Simulation summary

* mixed-valence perovskite CsAuBr3: LAK unit cell dimension a 7.912 angstrom, unit-cell parameter c 11.547 angstrom [measured: a = 7.759, c = 11.308 Å (tetragonal distorted perovskite, powder X-ray diffraction)]